Task: estimate the r²SCAN result for an O atom (bonded to 4 In at 2.17 to 2.24 Å) in In-Ga-O in the amorphous phase (In:Ga at. ratio 2:1) (defect-free, quenched sample 3) (remark: such values missed their lab check; a learned potential made the glass).
Answer: ¹⁷O quadrupole coupling C_Q (eQV_zz/h) -2.96 MHz and quadrupolar asymmetry 0.40

Task: estimate the HSE06 on r²SCAN geometries result for an O atom (bonded to 2 In and 2 Zn; 3.16 Å from the defect) at an O vacancy holding two H (charge +2; as one H on metal and a hydroxyl; the missing O was bonded to 4 In; nearest metals In at 1.9 Å, In at 2.0 Å, In at 2.4 Å, In at 2.6 Å and In at 3.3 Å) in In-Zn-O in the amorphous phase (In:Zn at. ratio 2:1) (remark: such values missed their lab check; a learned potential made the glass; includes a lasting rearrangement of the glass).
Answer: ¹⁷O quadrupole coupling C_Q (eQV_zz/h) 2.65 MHz

Task: estimate the LAK on r²SCAN geometries result for an O atom (bonded to 2 In and 1 Ga; 3.96 Å from the defect) at an O vacancy with one H 2.2 Å away (charge -1; as H on metal; the missing O was bonded to 2 Ga and 1 Zn; the metals nearest to the vacant site are Ga at 1.6 Å, Ga at 1.6 Å, Zn at 2.1 Å, Ga at 3.2 Å and Zn at 3.4 Å) in a-InGaZnO₄ obtained at a quenching rate of 3 K ps⁻¹ (remark: such values missed their lab check; a learned potential made the glass; metals trap two of the electrons, and in HSE06 such forms are almost never as stable as charge +1).
Answer: ¹⁷O quadrupole coupling C_Q (eQV_zz/h) 5.33 MHz

Q: What does HSE06 on r²SCAN geometries give for an O atom (bonded to 1 In and 3 Zn at 1.96 to 2.14 Å) in In-Zn-O in the amorphous phase (In:Zn at. ratio 1:3) (defect-free, quenched sample 6) (remark: such values missed their lab check; a learned potential made the glass)?
A: The ¹⁷O quadrupole coupling C_Q (eQV_zz/h) is -3.06 MHz.